Within PBEsol, HfO2: polar orthorhombic HfO2 with 3 O removed, in charge state +2, structure e2a57e is found to have an energy from the start of 0.06 eV.

Within PBEsol, Si: the Si(001) surface with 1 P and 1 H added, and 3 Si removed, structure 2a6cd0 is found to have an energy from the start of 0.08 eV.

Within PBEsol, AlN: AlN with 1 C, 1 Si and 2 H added, and 1 Al and 1 N removed, structure 1dfdd0 is found to have an energy from the start of -1.00 eV.

SiC: 4H-SiC with 2 Al and 3 C added, and 2 Si removed, in charge state −1, structure 0b7326 was studied in PBEsol, where its energy from the start equals -0.39 eV.

SiO2: α-quartz with 1 B, 1 Na and 1 H added, and 1 O removed, in charge state +2, structure 65530c was studied in PBEsol, where its energy from the start equals 0.35 eV.

Al2O3: α-Al2O3 with 2 C, 1 O and 1 Si added, and 3 Al removed, in charge state +1, structure 1e4a0c was studied in PBEsol, where its energy from the start equals -0.41 eV.

Within r2SCAN, GaN: the GaN(10−10) surface with 2 N and 4 H added, structure a13884 is found to have an energy from the start of -1.18 eV.

Within PBEsol, Ru: the Ru(0001) surface with 3 N and 3 H added, and 1 Ru removed, structure 2b33dc is found to have an energy from the start of -1.08 eV.